formula	space group	case	measured	method	remark	result
trigonal BiSCl (bismuth thiochloride)	P3m1	-	BiSCl (SbSI type, Pnma): band gap = 1.89 eV	HSE06+D3(BJ)	-	calculated bandgap 2.29 eV
tetragonal Zr$_{2}$PdAs$_{3}$	P-4m2	-	-	DFT (LDA)	-	D(E) averaged from about 0.4 eV below to about 0.4 eV above E$_{F}$ 0.464 states/eV per atom
α-Al$_{4}$SiC$_{4}$	-	+3% strain along [1-100], no Poisson relaxation	-	PBE0	-	softest optical mode frequency at q = 0 (negative if unstable) 84.34 cm⁻¹
TiS2	P42/mnm	at 6 GPa	-	DFT-HSE06	without LO-TO splitting	ω$_{max}$(Γ) 446 cm⁻¹
CsNaMg2P2	P4mm	-	-	DFT-HSE06	-	calculated bandgap 1.90 eV
orthorhombic SnSi$_{4}$C	Imm2	external pressure of 4 GPa	-	DFT-r2SCAN	-	calculated bandgap 0.00 eV
rhombohedral CdZn$_{3}$Se$_{2}$Te$_{2}$	R3m	+2.25% [11-20] uniaxial strain	-	PET-OMat-S (machine-learned potential)	without LO-TO splitting	ω$_{max}$(Γ) 210 cm⁻¹
Ti4As5	I4/m	-	-	r2SCAN+SOC	-	ΔH$_{f}$ -0.87 eV per atom
FeMnO3	R-3	-	-	optPBE-vdW	-	magnetic moment 0.20 μ_B/atom
monoclinic Y$_{2}$HfTiN$_{2}$O$_{4}$	C2	-	-	DFT-r2SCAN	-	ΔH$_{f}$ -3.02 eV per atom
cubic perovskite strontium metasilicate	-	+3% strain along [110], no Poisson relaxation	-	DFT-r2SCAN	-	strain energy per atom 12.47 meV per atom; σ (uniaxial, tension positive) 13.46 GPa
Mg2HgZn3Se6	P3m1	-	-	r2SCAN+rVV10	-	direction-averaged hole mass m$_{h}$ (harmonic mean) 0.370 m_0